DFT results

crystal	space group	system	method	energy relative to the unstrained cell [meV/atom]	mean in-plane stress, positive in tension [GPa]
WMoN2	#164	+0.5% biaxial strain in the (0001) plane	MACE-MPA-0 (machine-learned potential)	1.433	4.542